First-principles data

compound	space group	theory	result
NaWO2N	#19	r2SCAN	electronic permittivity 6.77
Rb2TeSe4	C2/m	r2SCAN	electronic permittivity 7.13
Tl2P2S6	#71	r2SCAN	electronic permittivity 5.83
NaMgBO3	#15	PBEsol	electronic permittivity 2.77; lowest optical vibration at Γ 63 cm⁻¹; highest vibration at Γ, with the longitudinal shift 1389 cm⁻¹; polar coupling factor 1/ε∞ − 1/ε0 0.243